Calculated properties

Ti at the Σ5 (310)[001] symmetric tilt grain boundary in bcc Mo (substituting for Mo, 6.37 solute atoms per nm²) was studied in LAK + Landauer transport (remark: the same calculation in r2SCAN missed its lab check on pure metals' clean boundaries; the solute hardly binds there; the solute's site lies off the boundary plane; may not be converged), where its specific resistance added to the clean boundary's equals 0.302 fΩ m², its specific resistance equals 1.01 fΩ m², its mean electron reflection probability equals 54.4 % and its Landauer conductance per area equals 0.5407 ×10¹⁵ S/m².